{"compound": "Hf₂CoSi₂ (010) surface", "space_group": "No. 12", "system": "thickness t = 5.8 Å", "method": "hybrid DFT (HSE06)", "remark": "doubtful: it includes the strain energy of another functional's geometry", "surface energy per unit area [J m-2]": 2.70}
{"compound": "TiTa₂Ru₄Al (112̄0) surface", "space_group": "No. 166", "system": "thickness t = 6.5 Å", "method": "hybrid DFT (HSE06)", "remark": "doubtful: it includes the strain energy of another functional's geometry", "surface energy per unit area [J m-2]": 2.86}
{"compound": "HgZn₂Te₃ (010) surface", "space_group": "No. 44", "system": "thickness t = 19.7 Å", "method": "hybrid DFT (HSE06)", "surface energy per unit area [J m-2]": 0.26}
{"compound": "CaPtH4", "space_group": "Immm", "system": "(100) surface, 7.7 Å film", "method": "DFT (r2SCAN)", "surface energy per unit area [J m-2]": 0.57}
{"compound": "Sc₆FeSe₂ (101̄0) surface", "space_group": "No. 189", "system": "thickness t = 12.7 Å", "method": "DFT (PBEsol)", "surface energy per unit area [J m-2]": 0.82}
{"compound": "Cd₂Zn₃S₃Se₂ (100) surface", "space_group": "No. 44", "system": "thickness t = 4.0 Å", "method": "PET-OMAD-S+D3(BJ) (machine-learned potential)", "surface energy per unit area [J m-2]": 0.58}
{"compound": "BaSr₂CaSb₂O (100) surface", "space_group": "No. 107", "system": "thickness t = 9.9 Å", "method": "MACE-MPA-0 (machine-learned potential)", "surface energy per unit area [J m-2]": 0.52}
{"compound": "TaNb₂W₃ (110) surface", "space_group": "No. 123", "system": "thickness t = 9.1 Å", "method": "optPBE-vdW", "remark": "doubtful: it includes the strain energy of another functional's geometry", "surface energy per unit area [J m-2]": 2.82}